{"formula": "Co at the Σ5 (210)[001] symmetric tilt grain boundary in fcc Cu", "case": "substituting for Cu, 3.5 solute atoms per nm²", "xc": "DFT-r2SCAN", "remark": "the solute's site lies off the boundary plane", "shortest Co-Cu distance [Å]": 2.46, "Bader charge of the Co solute [e]": 0.24, "expansion normal to the boundary, relative to the clean one [Å]": -0.01, "magnetic moment of the Co solute [μB]": 1.89}